First-principles data

| crystal | symmetry | theory | result |
|---|---|---|---|
| Ta$_3$SBr$_4$Cl$_3$ | P3m1, #156 | r2SCAN+rVV10 shifted to the HSE06 gap | static refractive index n(0) 2.52; ion-clamped dielectric constant 6.33; RI at 589 nm 2.20; double refraction at long wavelengths 0.391; birefringence at a wavelength of 589 nm 0.312; direct-transition absorption onset at α = 1 × 10⁴ cm⁻¹ 1.71 eV |
| TaCoRuGa | F-43m, #216 | r2SCAN | N_5d(E$_F$) of Ta in states/(eV·Ta atom) 0.35; N_3d(E$_F$) of Co in states/(eV·Co atom) 0.33; N_4d(E$_F$) of Ru in states/(eV·Ru atom) 0.31; N_4s(E$_F$) of Ga in states/(eV·Ga atom) 0.012; N_4p(E$_F$) of Ga in states/(eV·Ga atom) 0.18 |
| Li$_3$MnTaO$_6$ | C2, #5 | r2SCAN+U shifted to the HSE06 gap | static refractive index n(0) 2.08; ion-clamped dielectric constant 4.31; RI at 589 nm 2.14; double refraction at long wavelengths 0.092; birefringence at a wavelength of 589 nm 0.109; Abbe's number 21 |
| RbAuThTe$_3$ | Cmcm, #63 | r2SCAN+rVV10 | size of the Th NMR quadrupolar coupling C$_Q$ 663 MHz; maximum thorium nuclear quadrupole resonance (NQR) frequency 194 MHz |